First-principles data

According to DFT-r2SCAN, hexagonal ScZrP (P-62m) has a dNN(Sc–P) of 2.59 Å and a dNN(Zr–P) of 2.85 Å.
At the DFT-r2SCAN level, orthorhombic Dy2ReB6 (Pbam) shows a NN B–B separation of 1.73 Å, a dNN(Re–B) of 2.36 Å and a dNN(Dy–B) of 2.60 Å.
According to r2SCAN+rVV10, Tl3Ce2PaS6 (C2/m) has a dNN(Pa–S) of 2.77 Å, a dNN(Ce–S) of 2.87 Å and a dNN(Tl–S) of 3.22 Å.
According to DFT-r2SCAN, monoclinic Ca2HfNbN4 (P2/m) has a dNN(Nb–N) of 2.17 Å, a dNN(Hf–N) of 2.22 Å and a dNN(Ca–N) of 2.43 Å.
According to r2SCAN+rVV10, triclinic C13H13Cl4N2OSb (P-1) has a dNN(H–O) of 0.97 Å, a dNN(N–H) of 1.05 Å, a dNN(H–C) of 1.08 Å, a dNN(N–C) of 1.32 Å, a NN C–C separation of 1.36 Å and a dNN(H–Cl) of 2.14 Å.
At the DFT-r2SCAN level, NbTcSi (P-62m) shows a dNN(Tc–Si) of 2.41 Å and a dNN(Nb–Si) of 2.65 Å.
At the DFT-r2SCAN level, tetragonal MgCo2RhC (P4/mmm) shows a dNN(Co–C) of 1.91 Å, a dNN(Rh–C) of 2.01 Å and a dNN(Mg–Rh) of 2.70 Å.
According to r2SCAN+U, orthorhombic langbeinite-type K2Co2(SO4)3 has a dNN(S–O) of 1.47 Å, a dNN(Co–O) of 2.06 Å and a dNN(K–O) of 2.80 Å.
At the DFT-r2SCAN level, tetragonal Li2SrRu2O7 (I4/mmm) shows a dNN(Ru–O) of 1.85 Å, a dNN(Li–O) of 1.99 Å and a dNN(Sr–O) of 2.72 Å.
According to r2SCAN+U+rVV10, KCuInCl6 (C2) has a dNN(Cu–Cl) of 2.30 Å, a dNN(In–Cl) of 2.45 Å and a dNN(K–Cl) of 3.07 Å.
At the DFT-r2SCAN level, tetragonal Hf6InSn (P4/mmm) shows a NN Hf–Hf separation of 3.12 Å, a dNN(Hf–In) of 3.12 Å and a dNN(Hf–Sn) of 3.12 Å.
According to r2SCAN+rVV10, KH2SI (Pmma) has a dNN(H–S) of 1.35 Å, a dNN(H–I) of 2.77 Å and a dNN(K–S) of 3.28 Å.
According to DFT-r2SCAN, tetragonal V5W11 (P4/mmm) has a dNN(V–W) of 2.68 Å and a NN W–W separation of 2.69 Å.
According to DFT-r2SCAN, hexagonal Ba4Zn3Si5 (P-6m2) has a NN Si–Si separation of 2.48 Å, a dNN(Zn–Si) of 2.48 Å, a dNN(Ba–Si) of 3.50 Å and a dNN(Ba–Zn) of 3.50 Å.
At the DFT-r2SCAN level, Mg8NiPt2 (Immm) shows a dNN(Mg–Pt) of 2.74 Å and a dNN(Mg–Ni) of 2.76 Å.
At the r2SCAN+rVV10 level, tetragonal C8H24O4P2S (P42/nmc) shows a dNN(C–H) of 1.09 Å, a dNN(O–S) of 1.49 Å and a dNN(C–P) of 1.78 Å.
At the DFT-r2SCAN level, orthorhombic TiTaMo6 (Amm2) shows a NN Mo–Mo separation of 2.73 Å, a dNN(Ta–Mo) of 2.73 Å and a dNN(Ti–Mo) of 2.74 Å.
At the DFT-r2SCAN level, monoclinic Sr3Mg2Cu4 (C2/m) shows a NN Cu–Cu separation of 2.55 Å, a dNN(Mg–Cu) of 2.61 Å and a dNN(Sr–Cu) of 3.11 Å.
According to r2SCAN+U, rhombohedral Ni2ZrSnO6 (R3) has a dNN(Sn–O) of 2.03 Å, a dNN(Zr–O) of 2.04 Å and a dNN(Ni–O) of 2.05 Å.
At the r2SCAN+U level, monoclinic Ce4CIBr4 (C2/m) shows a dNN(Ce–C) of 2.54 Å, a dNN(Ce–Br) of 3.01 Å and a dNN(Ce–I) of 3.35 Å.
At the DFT-r2SCAN level, (VO)2(SeO3)3 (P21/c) shows a dNN(V–O) of 1.56 Å and a dNN(Se–O) of 1.67 Å.
At the DFT-r2SCAN level, trigonal Hf2Rh3Al (P-3m1) shows a dNN(Rh–Al) of 2.59 Å and a dNN(Hf–Rh) of 2.68 Å.
According to DFT-r2SCAN, monoclinic AcBeZrN3 (P21/m) has a dNN(Be–N) of 1.69 Å, a dNN(Zr–N) of 2.18 Å and a dNN(Ac–N) of 2.60 Å.
At the r2SCAN+rVV10 level, rhombohedral RbAmTe2 (R-3m) shows a dNN(Am–Te) of 3.16 Å and a dNN(Rb–Te) of 3.64 Å.
According to DFT-r2SCAN, orthorhombic URuB4 (Cmmm) has a NN B–B separation of 1.73 Å, a dNN(Ru–B) of 2.25 Å and a dNN(U–B) of 2.64 Å.
According to r2SCAN+rVV10, Ba2MgRh (R3m) has a dNN(Mg–Rh) of 2.65 Å, a dNN(Ba–Rh) of 3.41 Å and a dNN(Ba–Mg) of 3.42 Å.
According to r2SCAN+rVV10, monoclinic Gd2Sc2BI5 (C2/m) has a dNN(Sc–B) of 2.34 Å, a dNN(Gd–B) of 2.63 Å, a dNN(Sc–I) of 2.97 Å and a dNN(Gd–I) of 3.12 Å.
According to r2SCAN+U, monoclinic K2Co3(P2O7)2·2H2O (P21/c) has a dNN(H–O) of 0.98 Å, a dNN(P–O) of 1.51 Å, a dNN(Co–O) of 2.04 Å and a dNN(K–O) of 2.67 Å.
At the r2SCAN+U level, triclinic Fe7Nb(PO4)12 (P1) shows a dNN(P–O) of 1.51 Å, a dNN(Fe–O) of 1.93 Å and a dNN(Nb–O) of 1.94 Å.
At the DFT-r2SCAN level, CaAg2AlF8 (P2/m) shows a dNN(Al–F) of 1.82 Å, a dNN(Ag–F) of 2.21 Å and a dNN(Ca–F) of 2.22 Å.
At the DFT-r2SCAN level, orthorhombic Mg5ZrRh6 (Cmmm) shows a dNN(Mg–Rh) of 2.67 Å and a dNN(Zr–Rh) of 2.69 Å.
At the DFT-r2SCAN level, monoclinic BiNb2O6 (C2/m) shows a dNN(Nb–O) of 1.88 Å and a dNN(Bi–O) of 2.37 Å.